Calculated properties

## cubic cobalt disilicide (Fm$\bar{3}$m)
r2SCAN results
bulk modulus (uniform strain with no internal relaxation): 198 GPa

## ferroelectric strontium bismuth tantalum oxide, gallium on the bismuth site
HSE06 results
remark: a charge may not be stable; a lower state may be missing; the host's gap is unsure
transition level below conduction band (0/-2): 0.13 eV

## hafnium zirconate (Pc), lanthanum on the zirconium site complexed with fluorine on the oxygen site, an ordered alloy, in its lowest form at each charge
r2SCAN results
remark: not checked against measurements
lowest principal value of the elastic dipole (positive if it expands the crystal) (charge 0): 14.4 eV
middle principal value of the elastic dipole (positive if it expands the crystal) (charge 0): 15.6 eV
highest principal value of the elastic dipole (positive if it expands the crystal) (charge 0): 23.1 eV

## monoclinic HfO2 (P21/c), Ti on Hf's site next to Y on Hf's site, charge 0, spin 1/2, about C1 symmetry, nucleus: O with 3 Hf at 2.16 to 2.19 Å and 1 O at 2.26 Å, with the most spin
r²SCAN on HSE06 geometries results
remark: a lower, rearranged state exists; in a test radical the isotropic part was over 25% off the all-electron value
isotropic ¹⁷O hyperfine coupling a: -89.5 MHz
axial ¹⁷O hyperfine coupling b (A∥ = a + 2b): -96.1 MHz

## reaction Ti(CH3)Cl3* → TiCl3* + CH3* on Si-terminated C54-TiSi2(111) precovered with 8.8 CH3 per nm², 1.36 nm² cell
harmonic transition-state theory on RPBE//rev-vdW-DF2 results
remark: the surface itself rearranges; the layer rearranges into a higher form than its reference, and a lower one may exist; may include a further rebuilding of the surface; only an estimate, as no saddle converged; may be too fast, as any rise to the separated fragments isn't counted
log10 of the reaction probability per collision from the gas (300 °C, if the layer doesn't block it): -37.2

## gas-phase dissociative electron attachment e⁻ + BMe2(NHtBu) → BMe(NHtBu)⁻ + CH3
CCSD(T)//ωB97X-D3(BJ) results
remark: not checked against measurements
thermochemical threshold energy at 0 K: 4.13 eV

## bare rutile TiO2(110), ordered monolayer of the thiol C6H5F9S (R-SH → RS* + H*, R = 1H,1H,2H,2H-perfluorohexyl, H* on a surface anion), 2.09 molecules per nm², 2 per cell
r²SCAN+rVV10 on rev-vdW-DF2 geometries results
remark: not checked against measurements; sensitive to the slab's thickness
reaction energy per molecule (from the uncoated surface and the gas, negative if favourable): -1.57 eV

## splitting of CH$_3$CO* into co-products CH$_3$* and CO* on the (100) face of iridium
r²SCAN+rVV10//rev-vdW-DF2 results
remark: not checked against measurements
reaction energy (each species adsorbed separately): -0.51 eV

## indium monophosphide, phosphorus interstitial, charge +1, Cs symmetry, atom: the defect's P, with 2 P and 1 In as neighbours
r2SCAN results
single-atom (Einstein) wavenumber (stiffest axis, with all other atoms held): 333 cm-1
single-atom (Einstein) wavenumber (middle axis, with all other atoms held): 320 cm-1
single-atom (Einstein) wavenumber (softest axis, with all other atoms held): 259 cm-1

## triclinic Ge$_4$Se$_3$S (P$\bar{1}$), interstitial manganese, an ordered alloy
HSE06 results
remark: a lower state may be missing; less sure for a partly filled d or f shell; a charge may not be stable; this method missed its lab check
transition level above valence band (+2/+1): 0.89 eV
transition level below conduction band (+2/+1): 0.58 eV
transition level above valence band (+1/0): 1.13 eV
transition level below conduction band (+1/0): 0.34 eV

## the reaction Ta(HI)NI3* → TaNI3* + HI* on N-terminated ε-TaN(10-11)
rev-vdW-DF2 results
remark: this method puts whole depositions too far uphill
reaction energy (each species adsorbed separately): -1.07 eV

## isolated Ag(ads) at step B (triangular microfacet) of Hf(0001)
transition-state theory on r²SCAN+rVV10 with PBEsol's prefactor results
remark: this method missed its lab check on barriers; the slab's magnetism may be an artefact; the prefactor is assumed, and may be tenfold off
rate per path of descending the step by exchange (25 °C): 0.032 s⁻¹
rate per path of descending the step by exchange (100 °C): 18 s⁻¹
rate per path of descending the step by exchange (250 °C): 23000 s⁻¹
rate per path of descending the step by exchange (400 °C): 1.2e+06 s⁻¹

## In-Ga-Zn oxide (amorphous, 3:2:1 metal atomic ratio), O atom (bonded to 3 In and 1 Ga; 3.31 Å from the defect) at an O vacancy (charge +2; the missing O was bonded to 1 Ga and 3 Zn; nearest metals Zn at 2.4 Å, Zn at 2.5 Å, Zn at 2.6 Å, Ga at 2.7 Å and In at 3.1 Å)
r2SCAN results
remark: not checked against measurements; a learned potential made the glass; without the cell's charged background, about 0.2 eV higher per unit of positive charge; with the core hole its sign may differ
initial-state O 1s binding-energy shift (relative to its element's mean in the defect-free film): 0.20 eV
initial-state O 1s binding-energy shift (relative to the same atom without the defect): -0.10 eV

## Si-O bond breaking by HF(aq) in SiO$_2$ modeled as a Si(OH)F$_2$-OSiH$_3$ cluster, 2 further explicit waters, etchant at 1 mol/L, associative path
ωB97M-V/SMD//B3LYP-D4 results
remark: this method missed its lab check
Gibbs energy barrier at 25 °C (largest rise from the reactants or any minimum reached first): 35.4 kJ/mol
log10 of the Eyring rate per bond in s⁻¹ (25 °C, 1 mol/L of etchant): 6.6
log10 of the second-order Eyring rate constant per bond in L mol⁻¹ s⁻¹ (25 °C, dilute limit): 6.6

## decomposition of surface-bound SiH(CH$_3$)$_2$ to surface-bound Si(CH$_3$)$_2$ and hydrogen adatom on Pt(111)
RPBE//rev-vdW-DF2 results
remark: no saddle was found on the path; the top lies below the separated reactants or products
energy of the proposed path's top above the adsorbed reactant: -0.01 eV

## cubic potassium tantalum oxide (Pm$\bar{3}$m), cubic perovskite structure, in tension along [110], other stresses relaxed
r2SCAN results
remark: run without spin, though a magnetic state lies lower at the highest stress; past the first instability in r2SCAN
stiffness of the softest long-wavelength acoustic wave (at 32.5% tensile strain): -24.2 GPa